Computed values

carbon [Fd-3m], stretched along [100] with all other stress components relaxed to a constant 4 GPa hydrostatic pressure, stress and strain in excess of their hydrostatic values | r2SCAN | d(C–C) (most elongated C–C bond, tensile strain ε = 0%) 1.536 Å | d(C–C) (most elongated C–C bond, tensile strain ε = 1%) 1.541 Å | d(C–C) (most elongated C–C bond, tensile strain ε = 2.5%) 1.547 Å | d(C–C) (most elongated C–C bond, tensile strain ε = 5%) 1.559 Å | d(C–C) (most elongated C–C bond, tensile strain ε = 7.5%) 1.571 Å | d(C–C) (most elongated C–C bond, tensile strain ε = 10%) 1.584 Å